First-principles data

HfCu2Zn in Fm-3m / r²SCAN / ΔH$_f$: -0.21 eV/atom
BaPtAl$_4$ in Pmma / r²SCAN / ΔH$_f$: -0.62 eV/atom
VNi$_2$Ir in I$\bar{4}$m2 / r²SCAN / ΔH$_f$: -0.33 eV/atom
Y$_2$RhSn in P2$_1$/m / r²SCAN / ΔH$_f$: -0.86 eV/atom